Simulation summary

r2SCAN+rVV10 run on a free-standing (010) film of 6 cation layers cut from antipolar orthorhombic (Pbca) HfO2, indexed on a 10.0 × 5.2 × 5.0 Å cell, at -1.5% biaxial strain, bare (remark: not checked against measurements) finished: in-plane normal stress of the equally strained bulk along the 4.97 Å lattice vector (positive in tension) = -6.72 GPa, in-plane stress perpendicular to the 4.97 Å cell edge in the bulk crystal at the same strain (tensile positive) = -6.14 GPa, magnitude of the in-plane shearing stress parallel to the cell's 4.97 Å side in a bulk crystal under identical strain = 0.01 GPa, surface stress f along the 4.97 Å cell axis (f > 0 for tension) = 1.33 N/m, surface stress τ transverse to the 4.97 Å unit-cell edge (τ > 0 tensile) = -0.39 N/m, unsigned shear surface stress along the cell's 4.97 Å side = 0.00 N/m